Simulation summary

OH-terminated amorphous SiO2 (4.1 OH nm⁻²), reaction O-H* + WCl5 → O-WCl4* + HCl at a full inhibitor layer of acetic acid (bound by AcOH + OH* → C2H3O2* + H2O; 3.4 per nm²), less one molecule per cell,, 1.45 nm² of surface per supercell
functional: r²SCAN+rVV10
remark: an unconfirmed saddle; one patch of a glass that a learned potential made; the slab has a lower form
net Bader charge of the reacting O atom at the TS: -1.42 e
net Bader charge of the reacting H atom at the TS: 0.48 e
net Bader charge of the reacting W atom at the TS: 2.38 e
net Bader charge of the reacting Cl atom at the TS: -0.47 e